Formula	Symmetry	Theory	Result
Pd2AuIn	Pmma	r2SCAN	mean Bader basin volume (Pd) 16.7 Å³; mean Bader basin volume (Au) 18.3 Å³; mean Bader basin volume (In) 15.2 Å³
CuMg30AlO32	P4/mmm	r2SCAN	gap slope with pressure 35.9 meV/GPa; theoretical gap slope with log volume -6.02 eV; hydrostatic bulk modulus 168 GPa